First-principles data

Formula  Symmetry  System  Method  Remark  Result
BaTeSe2  P4mm  +2% biaxial strain in the (001) plane, other dimensions held  HSE03  doubtful: the k-mesh, or the interpolation on it, may be too coarse  average DOS within approximately ±0.2 eV of the Fermi level 0.209 states/eV per atom
Pt2Ni4Al3Ge3  I4/mmm  -  GGA-PBEsol  -  average DOS within approximately ±0.4 eV of the Fermi level 0.394 states/eV per atom